amorphous SiO2 with 4.1 OH per nm², reaction C11H19O2* + H* → Hthd at a full inhibitor layer of 2,2,6,6-tetramethyl-3,5-heptanedione (enol) (bound by Hthd + OH* → C11H19O2* + H2O; 1.4 per nm²), 1.45 nm² cell; rev-vdW-DF2//r²SCAN+rVV10 (remark: r2SCAN+rVV10 missed its lab check on layers' densities and losses; one patch of a glass that a learned potential made; the reference surface relaxed to a lower form; the slab has a lower form); activation barrier 2.20 eV; reaction energy excluding product desorption 2.04 eV; reaction energy ΔE, products fully separated 3.07 eV; ΔE_des (gaseous product) 1.03 eV
H-covered Si(001)-2×1, reaction SiH3(g) + H* → SiH4(g) (abstraction by a radical) at a surface Si atom, 2.36 nm² cell; ωB97M-V//r²SCAN+rVV10 (remark: r2SCAN+rVV10 missed its lab check on barriers; a barrierless path may exist); E_a from the adsorbed state 0.20 eV; E_TS relative to separated reactants -0.07 eV; energy barrier of the reverse surface reaction, from adsorbed products 0.71 eV; overall reaction barrier, maximum energy rise from any state to a subsequent state, including product desorption 0.30 eV